Simulation summary

ordered Na0.5Li2.5Sn [R-3m]
functional: r²SCAN
optical transmission window width above the lowest-energy plasmon: 0.63 eV
spectral bandwidth of optical hyperbolicity: 0.00 eV
C*: 54
L* value: 42
CIELAB a*: 44
colour coordinate b*: -31

NaLi3Au2In2 [P-4m2]
functional: r²SCAN
optical transmission window width above the lowest-energy plasmon: 0.00 eV
spectral bandwidth of optical hyperbolicity: 0.00 eV
C*: 38
L* value: 92
CIELAB a*: -10
colour coordinate b*: 37